With r2SCAN meta-GGA, we obtain for the 121Sb Mössbauer spectrum of SrZnSbH [P4/nmm] a Sb Mössbauer isomer shift with respect to InSb of 0.90 mm/s, a Sb quadrupole coupling constant of -0.42 mm/s, a V_zz at the Sb nucleus of 0.97 ×10²¹ V/m² and an antimony electric field gradient (EFG) asymmetry parameter of 0.00.